When a substitutional antimony impurity at the arsenic site (SbAs) (site 3 of 3) in Al7P2As5 (space group Imm2, orthorhombic) (1 out of 10) is calculated with LAK (remark: doubtful: it includes the strain energy of another functional's geometry), the ΔE_sub is 1.06 eV.
We ran optB88-vdW on a (100) film of Rb3NiO2 (about 9 Å thick, with K for the outermost Rb) and found that its net magnetic moment μ is 0.18 Bohr magnetons per atom.
When Ta3Nb4 (space group I4/mmm, tetragonal) is calculated with SevenNet-l3i5 (machine-learned potential), the C44 is 3.32 GPa, the Poisson's ratio ν_H in the Hill approximation is 0.471, the speed of sound (longitudinal, polycrystalline) is 4.114 km/s, the isotropic aggregate V_S is 0.963 km/s and the Debye characteristic temperature from elastic data is 124.3 K.
When Cu2HgSiSe2Te2(110) (space group Fmm2, orthorhombic) (thickness t = 5.9 Å) is calculated with r2SCAN, the electron affinity is 5.06 eV.
We ran optPBE-vdW on a substitutional gallium impurity at the antimony site (GaSb) in Sc4CuC2Sb (space group P-6m2, hexagonal) (1 out of 4) and found that its D(E) averaged from about 0.4 eV below to about 0.4 eV above E_F is 0.503 states/eV per atom.
When Al3GaO4 (space group C2, monoclinic) is calculated with PBEsol, the speed of sound (longitudinal, polycrystalline) is 7.073 km/s, the isotropic aggregate V_S is 3.997 km/s and the Debye characteristic temperature from elastic data is 565.5 K.
We ran r2SCAN on a (10-10) film of Sc3NiAl3Si2 (roughly 11 angstroms thick, using the ordered phase's crystallographic axes, outermost scandium atoms replaced by titanium) and found that its workfunction is 3.91 eV.
We ran LDA on a substitutional lead impurity at the titanium site (PbTi) (3-fold site) in ε-TiO (1 out of 18) and found that its D(E) averaged from about 0.4 eV below to about 0.4 eV above E_F is 0.236 states/eV per atom.